First-principles data

When F on O's site next to interstitial H in ZrSiO4 (space group I41/amd) (charge 0, C1 symmetry) is calculated with HSE06 at r2SCAN's lattice, the bond length H-Si (at the defect) is 1.452 Å and the bond length F-H (at the defect) is 2.019 Å.